{"formula": "GaN", "case": "Mn atom occupying a Ga lattice site complexed with a Ge atom occupying a Ga lattice site, charge +1, spin 2, about C1 symmetry, nucleus: Ga with 4 N at 1.93 to 1.97 Å, 3.18 Å from the atom with the most spin", "xc": "PBEsol on HSE06 geometries", "e²qQ/h for ⁶⁹Ga [MHz]": 7.42, "Voronoi spin population of the atom [electrons]": 0.013}